First-principles data

With GFN1-xTB (tight binding), we obtain for ordered GaP₀.₅As₀.₂₅Sb₀.₂₅ in #38 (uniaxially strained by +1.5% along [100]) an energy relative to the unstrained cell of 1.479 meV/atom and a uniaxial stress, positive in tension of 1.239 GPa. With DFT (r2SCAN), we obtain for GeSiCSn in #156 ((0001) biaxial strain, ε_∥ = +2.4%, ε_⊥ = 0) an energy relative to the unstrained cell of 16.32 meV/atom and a mean in-plane stress, positive in tension of 5.516 GPa. Calculations on indium(III) arsenide (uniaxially strained by +1% along [111]) with GFN1-xTB (tight binding) yield an energy relative to the unstrained cell of 0.435 meV/atom and a uniaxial stress, positive in tension of 0.500 GPa. Calculations on Ru₂CoNiAl₄ in #65 (biaxially strained by -3% in the (001) plane) with MACE-MPA-0 (machine-learned potential) yield an energy relative to the unstrained cell of 25.47 meV/atom and a mean in-plane stress, positive in tension of -10.68 GPa. With DFT (PBEsol), we obtain for rock-salt thallous bromide (uniaxially strained by -1.2% along [001]) an energy relative to the unstrained cell of 0.832 meV/atom and a uniaxial stress, positive in tension of -0.614 GPa. With PET-MAD-S 1.6 (machine-learned potential), we obtain for AgCuAl₂ in #160 ((112̄0) biaxial strain, ε_∥ = +2%, ε_⊥ = 0) an energy relative to the unstrained cell of 8.147 meV/atom and a mean in-plane stress, positive in tension of 4.133 GPa. With Buckingham (force field), we obtain for TiO2-II in Pbcn (+1% uniaxial strain along [001]) an energy relative to the unstrained cell of 0.854 meV/atom and a uniaxial stress, positive in tension of 2.735 GPa. Calculations on Sr2ZrTiO6 in I4/m (+0.75% biaxial strain in the (100) plane) with DFT (PBEsol) yield an energy relative to the unstrained cell of 1.361 meV/atom and a mean in-plane stress, positive in tension of 2.492 GPa. Calculations on TiTaNbCo9 in P4mm (+2.4% biaxial strain in the (001) plane, other dimensions held) with DFT (PBEsol) (remark: doubtful) yield an energy relative to the unstrained cell of 21.53 meV/atom. With MACE-MPA-0 (machine-learned potential), we obtain for SnGe3 in P3m1 (+3% shear strain between [1-100] and [0001]) an energy relative to the unstrained cell of 2.091 meV/atom and a shear stress of 0.845 GPa. With PET-OMat-S (machine-learned potential), we obtain for iron sulfarsenide in #14 ((100) biaxial strain, ε_∥ = -3%, ε_⊥ = 0) an energy relative to the unstrained cell of 37.16 meV/atom and a mean in-plane stress, positive in tension of -14.75 GPa. Calculations on HfZr₂NbN₄ in #160 (uniaxially strained by -0.75% along [0001]) with MACE-MPA-0 (machine-learned potential) yield an energy relative to the unstrained cell of 0.512 meV/atom and a uniaxial stress, positive in tension of -1.854 GPa.